Within Stillinger-Weber (force field), Zn4S3Te in Pm is found to have a polycrystalline shear modulus in the Voigt-Reuss-Hill approximation of 33.32 GPa, an E_VRH of 88.50 GPa, a Poisson's ratio (Hill) of 0.328, a polycrystalline longitudinal sound velocity of 5.352 km s⁻¹, a polycrystalline shear wave velocity of 2.708 km s⁻¹ and a Debye temperature ΘD from the average sound velocity of 321.7 K.
AlMoN2 in Pmma was studied in MACE-MPA-0 (machine-learned potential), where its polycrystalline shear modulus in the Voigt-Reuss-Hill approximation equals 144.7 GPa, its E_VRH equals 375.9 GPa, its Poisson's ratio (Hill) equals 0.299, its polycrystalline longitudinal sound velocity equals 8.787 km s⁻¹, its polycrystalline shear wave velocity equals 4.704 km s⁻¹ and its Debye temperature ΘD from the average sound velocity equals 736.3 K.
Cu4ZnGe in P-1 was studied in PET-OMat-S (machine-learned potential), where its polycrystalline shear modulus in the Voigt-Reuss-Hill approximation equals 28.41 GPa, its E_VRH equals 78.52 GPa, its Poisson's ratio (Hill) equals 0.382, its polycrystalline longitudinal sound velocity equals 4.214 km s⁻¹, its polycrystalline shear wave velocity equals 1.843 km s⁻¹ and its Debye temperature ΘD from the average sound velocity equals 263.6 K.
La6Bi3PSe2 in C2/m was studied in MACE-MPA-0 (machine-learned potential), where its polycrystalline shear modulus in the Voigt-Reuss-Hill approximation equals 30.57 GPa, its E_VRH equals 77.02 GPa, its Poisson's ratio (Hill) equals 0.260, its polycrystalline longitudinal sound velocity equals 3.645 km s⁻¹, its polycrystalline shear wave velocity equals 2.076 km s⁻¹ and its Debye temperature ΘD from the average sound velocity equals 216.0 K.
Within PET-MAD-S 1.6 (machine-learned potential), Y4PtGa3 in Imm2 is found to have a polycrystalline shear modulus in the Voigt-Reuss-Hill approximation of 32.67 GPa, an E_VRH of 84.87 GPa, a Poisson's ratio (Hill) of 0.299, a polycrystalline longitudinal sound velocity of 4.120 km s⁻¹, a polycrystalline shear wave velocity of 2.206 km s⁻¹ and a Debye temperature ΘD from the average sound velocity of 256.1 K.
Within MACE-MPA-0+D3(BJ) (machine-learned potential), NaInGeS4 in I-4 is found to have a polycrystalline shear modulus in the Voigt-Reuss-Hill approximation of 7.09 GPa, an E_VRH of 19.35 GPa, an elastic stiffness constant C11 of 42.31 GPa, an elastic stiffness constant C12 of 17.00 GPa, an elastic stiffness constant C13 of 19.33 GPa and an elastic stiffness constant C33 of 24.81 GPa.
Within PET-MAD-S 1.6 (machine-learned potential), Hf2BiAs in R-3m is found to have a polycrystalline shear modulus in the Voigt-Reuss-Hill approximation of 42.28 GPa, an E_VRH of 111.0 GPa, an elastic stiffness constant C11 of 148.5 GPa, an elastic stiffness constant C12 of 58.27 GPa, an elastic stiffness constant C13 of 81.95 GPa and an elastic stiffness constant C33 of 152.5 GPa.
Zn2HfZrN4 in P2/m was studied in PET-MAD-S 1.6 (machine-learned potential), where its polycrystalline shear modulus in the Voigt-Reuss-Hill approximation equals 82.70 GPa, its E_VRH equals 217.7 GPa, its Poisson's ratio (Hill) equals 0.316, its polycrystalline longitudinal sound velocity equals 6.009 km s⁻¹, its polycrystalline shear wave velocity equals 3.118 km s⁻¹ and its Debye temperature ΘD from the average sound velocity equals 465.2 K.
PdS6Br2 in P-1 was studied in rev-vdW-DF2, where its polycrystalline shear modulus in the Voigt-Reuss-Hill approximation equals 11.35 GPa, its E_VRH equals 28.93 GPa, its Poisson's ratio (Hill) equals 0.274 and its mh* (harmonic average over directions) equals 1.234 m_e.
GdInS2 in R-3m was studied in DFT (PBEsol), where its polycrystalline shear modulus in the Voigt-Reuss-Hill approximation equals 25.88 GPa, its E_VRH equals 65.45 GPa, its elastic stiffness constant C11 equals 80.88 GPa, its elastic stiffness constant C12 equals 22.11 GPa, its elastic stiffness constant C13 equals 31.15 GPa and its elastic stiffness constant C33 equals 88.31 GPa.
Ag4Hf2Se5S in Pm was studied in PET-OMat-S (machine-learned potential), where its polycrystalline shear modulus in the Voigt-Reuss-Hill approximation equals 7.99 GPa, its E_VRH equals 22.05 GPa, its Poisson's ratio (Hill) equals 0.381, its polycrystalline longitudinal sound velocity equals 2.554 km s⁻¹, its polycrystalline shear wave velocity equals 1.120 km s⁻¹ and its Debye temperature ΘD from the average sound velocity equals 126.4 K.
Within DFT (PBEsol), Pb3SnS4 in Cmmm (on the lattice of Pb3SnSe4) is found to have a polycrystalline shear modulus in the Voigt-Reuss-Hill approximation of 27.54 GPa, an E_VRH of 66.67 GPa, a Poisson's ratio (Hill) of 0.211, a polycrystalline longitudinal sound velocity of 3.408 km s⁻¹, a polycrystalline shear wave velocity of 2.063 km s⁻¹ and a Debye temperature ΘD from the average sound velocity of 223.9 K.
In6AlSb7 in R3m was studied in PET-OMAD-S (machine-learned potential), where its polycrystalline shear modulus in the Voigt-Reuss-Hill approximation equals 21.30 GPa, its E_VRH equals 54.95 GPa, its elastic stiffness constant C11 equals 74.35 GPa, its elastic stiffness constant C12 equals 27.63 GPa, its elastic stiffness constant C13 equals 25.93 GPa and its elastic stiffness constant C33 equals 85.55 GPa.
Within DFT (r2SCAN), ilmenite MgSnO3 is found to have a polycrystalline shear modulus in the Voigt-Reuss-Hill approximation of 85.87 GPa, an E_VRH of 219.0 GPa, an elastic stiffness constant C11 of 310.4 GPa, an elastic stiffness constant C12 of 130.0 GPa and an elastic stiffness constant C13 of 86.98 GPa.
Within DFT (r2SCAN), Al2NP in Pmn2_1 is found to have a polycrystalline shear modulus in the Voigt-Reuss-Hill approximation of 68.00 GPa, an E_VRH of 172.8 GPa, a Poisson's ratio (Hill) of 0.270, a HV (empirical estimate) of 10.27 GPa and a polycrystalline longitudinal sound velocity of 8.768 km s⁻¹.
Within PET-MAD-S 1.6 (machine-learned potential), CdPb3S3Se in Pmmm is found to have a polycrystalline shear modulus in the Voigt-Reuss-Hill approximation of 26.06 GPa, an E_VRH of 67.77 GPa, a Poisson's ratio (Hill) of 0.300, a polycrystalline longitudinal sound velocity of 3.539 km s⁻¹, a polycrystalline shear wave velocity of 1.891 km s⁻¹ and a Debye temperature ΘD from the average sound velocity of 212.6 K.
Within MACE-MPA-0 (machine-learned potential), AlB2-type NbB2 in P6/mmm is found to have a polycrystalline shear modulus in the Voigt-Reuss-Hill approximation of 196.4 GPa, an E_VRH of 473.9 GPa, an elastic stiffness constant C11 of 543.7 GPa, an elastic stiffness constant C12 of 94.20 GPa, an elastic stiffness constant C13 of 197.5 GPa and an elastic stiffness constant C33 of 366.8 GPa. As measured, it has a Young's modulus of 630 GPa.
Within PET-OMat-S (machine-learned potential), Rh6Pt in C2/m is found to have a polycrystalline shear modulus in the Voigt-Reuss-Hill approximation of 135.5 GPa, an E_VRH of 343.4 GPa, a Poisson's ratio (Hill) of 0.267, a polycrystalline longitudinal sound velocity of 5.617 km s⁻¹, a polycrystalline shear wave velocity of 3.165 km s⁻¹ and a Debye temperature ΘD from the average sound velocity of 432.4 K.
Ba2UMnO6 in Fm-3m was studied in DFT (r2SCAN) (remark: doubtful), where its polycrystalline shear modulus in the Voigt-Reuss-Hill approximation equals 54.22 GPa, its E_VRH equals 140.5 GPa, its Poisson's ratio (Hill) equals 0.296, its polycrystalline longitudinal sound velocity equals 5.066 km s⁻¹, its polycrystalline shear wave velocity equals 2.728 km s⁻¹ and its Debye temperature ΘD from the average sound velocity equals 366.6 K.
Within PET-MAD-S 1.6 (machine-learned potential), Ti2GeN in R-3m is found to have a polycrystalline shear modulus in the Voigt-Reuss-Hill approximation of 80.99 GPa, an E_VRH of 206.5 GPa, an elastic stiffness constant C11 of 242.1 GPa, an elastic stiffness constant C12 of 87.28 GPa, an elastic stiffness constant C13 of 112.8 GPa and an elastic stiffness constant C33 of 271.2 GPa.
Within optPBE-vdW, Be4FeGe in F-43m is found to have a polycrystalline shear modulus in the Voigt-Reuss-Hill approximation of 61.80 GPa, an E_VRH of 161.1 GPa, an elastic stiffness constant C11 of 303.1 GPa, an elastic stiffness constant C12 of 53.66 GPa, an elastic stiffness constant C44 of 37.01 GPa and a Poisson's ratio (Hill) of 0.304.
Within MACE-MPA-0 (machine-learned potential), Zr2SeS in P-3m1 is found to have a polycrystalline shear modulus in the Voigt-Reuss-Hill approximation of 85.34 GPa, an E_VRH of 215.6 GPa, an elastic stiffness constant C11 of 226.8 GPa, an elastic stiffness constant C12 of 96.31 GPa, an elastic stiffness constant C13 of 114.8 GPa and an elastic stiffness constant C33 of 271.4 GPa.
PbCd2Te3 in C2/c was studied in PET-OMAD-S (machine-learned potential), where its polycrystalline shear modulus in the Voigt-Reuss-Hill approximation equals 20.73 GPa, its E_VRH equals 54.27 GPa, its Poisson's ratio (Hill) equals 0.309, its polycrystalline longitudinal sound velocity equals 3.101 km s⁻¹, its polycrystalline shear wave velocity equals 1.630 km s⁻¹ and its Debye temperature ΘD from the average sound velocity equals 176.8 K.
SnPt2SeS2 in C2/m was studied in PET-OMat-S (machine-learned potential), where its polycrystalline shear modulus in the Voigt-Reuss-Hill approximation equals 28.16 GPa, its E_VRH equals 72.60 GPa, its Poisson's ratio (Hill) equals 0.289, its polycrystalline longitudinal sound velocity equals 3.351 km s⁻¹, its polycrystalline shear wave velocity equals 1.826 km s⁻¹ and its Debye temperature ΘD from the average sound velocity equals 218.5 K.